Q: What does optB88-vdW//r²SCAN+rVV10 give for the reaction [C5H7O2]* + Ru(tmm)(CO)3 → [C5H7O2]Ru(tmm)(CO)2* + CO (Ru(tmm)(CO)3 = tricarbonyl(trimethylenemethane)ruthenium) at a full inhibitor layer of acetylacetone (enol) (bound by Hacac → C5H7O2* + ½ H2; 2.7 per nm²), less one molecule per cell, on clean cobalt (0001) surface (cell footprint 1.47 nm²) (remark: not checked against measurements; other bonds change too)?
A: The reaction energy (from the separated reactants to the adsorbed products) is -1.16 eV and the reaction energy (from the separated reactants to the separated products) is -0.27 eV.

Q: What does rev-vdW-DF2//r²SCAN+rVV10 give for CHF3 on the Ge(100)-(2×1):H surface, one H on every dimer atom (undissociated, 0.78 molecules/nm²) (remark: not checked against measurements)?
A: The adsorption energy (negative if bound) is -0.16 eV.

Task: estimate the B3LYP-D4/C-PCM result for the aqueous Si(OSiH3)3-GeH3 + HO2⁻ reaction (oxidation at the Si–Ge bond, cluster model of SiGe under native oxide) (extra explicit H2O: 3, etchant: 1 mol/L, reaction type: multistep oxidation) (remark: this method missed its lab check; ωB97M-V's barriers for Ge and SiGe are far above those from measured etch rates).
Answer: Gibbs energy rise at 25 °C (between the two points that set ωB97M-V's barrier) 18.9 kJ/mol

Q: What does RPBE ΔSCF on r²SCAN+rVV10 geometries give for a C atom (in C6H15InN; bonded to 2 H and 2 C) of reacted (3-dimethylaminopropyl)dimethylindium (split into C6H15InN (on Cu) and CH3 (on Cu)) on bare Cu(111) (coverage 1.14 per nm²) (remark: its lab check passed, but had no case like this; other products may be lower)?
A: The core-level C 1s binding energy (from the Fermi level, calibrated to one measured line) is 284.66 eV.

Q: What does PBEsol ΔSCF on r²SCAN+rVV10 geometries give for dehydrated amorphous SiO2 with strained, exposed Si sites and 1.4 free OH/nm² (remark: its lab check passed, but had no case like this; one small patch, and a learned potential made the glass; the surface is metastable, as it has a lower form)?
A: The core-level Si 2p3/2 binding energy (interior line, about 5 Å deep, from the vacuum level, calibrated to one measured line) is 108.57 eV and the core-level O 1s binding energy (interior line, about 5 Å deep, from the vacuum level, calibrated to one measured line) is 538.18 eV.

Task: estimate the HSE result for the point defect S_{O} in monoclinic HfO2 (#14) (charge -1, spin 1/2, on the O site with 3 Hf at a mean 2.08 Å, about C1 symmetry, nucleus: Hf with 7 O at 2.05 to 2.24 Å, 3.49 Å from the atom with the most spin).
Answer: net spin on the atom (in its Voronoi cell) 0.013 electrons and net d spin on the atom (in its PAW sphere) 0.013 electrons

Task: estimate the r²SCAN+rVV10//rev-vdW-DF2 result for the reaction CHOH* → COH* + H* on Si-terminated IrSi(011) (axes b < a < c) (remark: the same calculation in rev-vdW-DF2 missed its lab check).
Answer: activation barrier from the adsorbed reactant 1.22 eV

Task: estimate the scalar-relativistic r²SCAN result for the neon–aluminum neutral-atom pair in isolation (lowest-energy state found, μ > 0 for Al(δ+) polarity).
Answer: dipole moment (0.4 Å apart) -2.90 D, dipole moment (0.45 Å apart) -2.96 D, dipole moment (0.5 Å apart) -2.98 D, dipole moment (0.6 Å apart) -3.03 D, dipole moment (0.7 Å apart) 0.15 D and dipole moment (0.8 Å apart) -2.62 D

Q: What does harmonic transition-state theory on r²SCAN+rVV10//rev-vdW-DF2 give for the reaction MoO2(acac)2* + H* → MoO2(acac)* + Hacac* on Mo(110) precovered with 9.1 H per nm² (1.75 nm² cell, Hacac: acetylacetone (enol), acac: acetylacetonate) (remark: the same calculation in rev-vdW-DF2 missed its lab check on clean surfaces' barriers; the barrier may be too high, as the path starts above the reactants' lowest state; the barrier may be too low, as DFT didn't follow the whole path; a lower path may have been missed; DFT didn't follow the whole path; may be too fast, as any rise to the separated fragments isn't counted)?
A: The log10 of the forward rate constant in s⁻¹ (200 °C, per site at unit coverages) is -12.4, the log10 of the forward rate constant in s⁻¹ (300 °C, per site at unit coverages) is -8.1 and the log10 of the forward rate constant in s⁻¹ (400 °C, per site at unit coverages) is -5.1.

Task: estimate the HSE result for the V_{O}–V_{O} pair in hafnon (HfSiO4) (charge -1, spin 1/2, about C1 symmetry, nucleus: O with 1 Si at 1.60 Å and 2 Hf at 2.05 to 2.58 Å, 2.58 Å from the atom with the most spin) (remark: this charge is never the stable one).
Answer: isotropic ¹⁷O hyperfine coupling a -12.3 MHz, axial ¹⁷O hyperfine coupling b (A∥ = a + 2b) -1.25 MHz, quadrupole coupling eQVzz/h of ¹⁷O -3.16 MHz, field-gradient asymmetry η 0.29, net spin on the atom (in its Voronoi cell) 0.013 electrons and net s spin on the atom (in its PAW sphere) 0.001 electrons

Task: estimate the r²SCAN with semicore states result for an O atom (bonded to 1 In and 2 Ga at 1.84 to 2.08 Å) in amorphous In-Ga oxide (In:Ga = 1:1) (defect-free, quenched sample 4) (remark: such values missed their lab check; a learned potential made the glass).
Answer: quadrupole coupling C_Q of ¹⁷O 5.55 MHz

Q: What does HSE give for the point defect I_{As} in InAs?
A: The distance from the I atom to its nearest neighbour, In (charge +2) is 3.01 Å and the displacement of the I atom from the lattice site (charge +2) is 0.04 Å.

Task: estimate the r²SCAN on HSE06 geometries result for the N_{Si}–C_{Si} pair in Si (charge 0, spin 1/2, about C3v symmetry, nucleus: Si with 4 Si at 2.35 to 2.36 Å, 6.14 Å from the atom with the most spin, mean of 3 alike) (remark: sensitive to the k-mesh).
Answer: net spin on the atom (in its Voronoi cell) 0.008 electrons

Task: estimate the r²SCAN result for an O atom (bonded to 2 In and 1 Ga; 3.39 Å from the defect) at interstitial H (charge -1; as H on metal; nearest metals In at 2.1 Å, In at 2.1 Å, Zn at 2.7 Å, Ga at 2.7 Å and In at 2.7 Å) in amorphous InGaZnO4 (a-InGaZnO4) (remark: not checked against measurements; a learned potential made the glass; usually not the lowest form at this charge; without the cell's charged background, about 0.2 eV higher per unit of positive charge; with the core hole its sign may differ).
Answer: initial-state O 1s binding-energy shift (relative to its element's mean in the defect-free film) -0.27 eV and initial-state O 1s binding-energy shift (relative to the same atom without the defect) -0.28 eV

Task: estimate the non-spin-polarized r²SCAN+rVV10//rev-vdW-DF2 in VASP result for cyclo[C(CHCH2)CHCHCHCH]* + O* → cyclo[C(CHCH)CHCHCHCH]* + OH* on Ru(0001) (remark: the same calculation in rev-vdW-DF2 missed its lab check; these minima needn't be the lowest).
Answer: forward barrier from the local minimum just before the transition state 1.555 eV and reverse barrier from the local minimum just after the transition state 0.989 eV

Task: estimate the DD-r²SCAN result for the point defect Au_{i} in GaN (overall spin moment 0 μB when the defect charge is +1, 1 μB when it is 0, metastable arrangement when it is +1).
Answer: mass-weighted displacement ΔQ between the charge states (+1/0) 5.50 amu^½ Å and largest displacement of an atom between the charge states (+1/0) 0.60 Å

Task: estimate the r²SCAN+rVV10 result for polar orthorhombic (Pca21) Hf0.5Zr0.5O2 with Gd on 12.5% of the cation sites and Nb on 12.5% of the cation sites (stress-free, one quasi-random Hf12Zr12Gd4Nb4O64 cell, single domain, axis 1 the long one and 3 along the polarization as counted from fluorite) (remark: not checked against measurements).
Answer: elastic constant C11 326 GPa, elastic constant C22 368 GPa, elastic constant C33 347 GPa, elastic constant C23 117 GPa, elastic constant C13 93 GPa and elastic constant C12 126 GPa

Task: estimate the r²SCAN with semicore states result for a Zn atom (bonded to 5 O at 2.02 to 2.18 Å) in indium zinc oxide (amorphous, 1 In per 2 Zn) (pristine structure from quench run 1) (remark: such values missed their lab check; a learned potential made the glass).
Answer: quadrupole coupling C_Q of ⁶⁷Zn 16.9 MHz

Q: What does LAK on r²SCAN geometries give for a Zn atom (bonded to 4 O; 3.61 Å from the defect) at interstitial H (charge -1; as a hydroxyl; nearest metals Ga at 2.3 Å, In at 2.4 Å, In at 2.4 Å, Zn at 2.5 Å and Ga at 2.5 Å) in amorphous In-Ga-Zn oxide (In:Ga:Zn = 2:2:1) (remark: such values missed their lab check; a learned potential made the glass; it may ionize in a larger cell; metals trap two of the electrons, and in HSE06 such forms are almost never as stable as charge +1)?
A: The quadrupole coupling C_Q of ⁶⁷Zn is 12.3 MHz.

Q: What does GGA-PBEsol give for the point defect C_{Sn} in tetragonal rutile SnO2 (neutral, C relaxed off-center, resembling a vacancy-interstitial pair)?
A: The distance from C to O (the 6th nearest O among the neighbors of C and of its starting site) is 3.04 Å and the stretching force constant between C and O (the 6th nearest O among the neighbors of C and of its starting site) is -0.4 eV/Å².

Task: estimate the DFT-LDA result for P42/nmc tetragonal HfO2, Bi on 6.25% of cation sites, compensating O vacancies on 1.56% of O sites (zero pressure, one Hf30Bi2O63 SQS) (remark: the same calculation in r2SCAN+rVV10 missed its lab check; the tetragonal cell is distorted, and is tetragonal only on average).
Answer: energy relative to the polar Pca21 phase 33.9 meV per formula unit

Task: estimate the CCSD(T)//ωB97X-D3(BJ) result for the TiCl3⁻ + OH channel of dissociative attachment to TiCl3(OH) in the gas phase (remark: not checked against measurements; a large triples correction).
Answer: thermochemical threshold energy at 0 K 2.58 eV

Task: estimate the r²SCAN+rVV10//rev-vdW-DF2 result for *SiF3 → *SiF2 + *F on CoSi2(111) (Si-terminated) (remark: the same calculation in rev-vdW-DF2 missed its lab check).
Answer: activation barrier from the adsorbed reactant 0.67 eV

Q: What does HSE give for a Si atom (bonded to 4 O at 1.59 to 1.77 Å; 1.7 Å from the defect's centre; 3.4 Å into the amorphous Si4O5N2 from the interface) at an N vacancy (charge +1; 3.7 Å into the amorphous Si4O5N2 from the interface) in a stack of Si(001) with an overlayer of Si4O5N2 (remark: one small model of the interface; atoms move off their sites)?
A: The intrinsic-atomic-orbital (IAO) charge of Si (ground state) is 1.80 e.